First-principles data

| Formula | Space group | System | Functional | Remark | Highest phonon wavenumber at q = 0 (without LO–TO splitting) [1/cm] |
|---|---|---|---|---|---|
| hexagonal ordered Cd₀.₅Hg₀.₅O | #194 | - | DFT (PBEsol) | without LO-TO splitting | 707 |
| orthorhombic Nb₈Ga | #69 | - | DFT (PBEsol) | without LO-TO splitting | 213 |
| Ba4PBiO | I4mm | - | vdW-DF-cx | without LO-TO splitting | 279 |
| orthorhombic BaCaBi₂O₄I₂ | #38 | +1% (001) biaxial strain | DFT (PBEsol) | without LO-TO splitting | 512 |